Relaxed structures from a DFT study of the gas-phase abstraction Rh(MeCp)(chd) + Br → Rh(cyclo[C(CH2)CHCHCHCH])(chd) + HBr; chd: 1,3-cyclohexadiene

They can include metastable forms and fragments. Learned potentials proposed many of the starting structures.

The reactants' complex (1 Br, 12 C, 15 H and 1 Rh atoms, doublet), relaxed in ωB97X-D3(BJ):
29
pbc="F F F"
Rh 0.307 0.141 0.085
C -1.209 -1.632 2.53
H -1.199 -1.901 3.599
H -2.227 -1.304 2.27
H -0.971 -2.53 1.941
C -0.208 -0.555 2.241
C -0.473 0.849 2.104
H -1.456 1.314 2.18
C 0.756 1.517 1.862
H 0.89 2.588 1.71
C 1.789 0.524 1.829
H 2.851 0.712 1.669
C 1.208 -0.724 2.172
H 1.728 -1.678 2.214
C 0.306 1.727 -1.312
H 0.682 2.696 -0.975
C -1.043 1.322 -1.028
H -1.715 1.975 -0.466
C -1.34 -0.033 -1.318
H -2.273 -0.439 -0.914
C -0.833 -0.661 -2.601
H -1.515 -0.361 -3.416
H -0.892 -1.753 -2.508
C 0.614 -0.231 -2.9
H 1.267 -1.112 -2.947
H 0.684 0.285 -3.873
C 1.142 0.712 -1.837
H 2.218 0.912 -1.859
Br 0.912 -2.36 -0.454
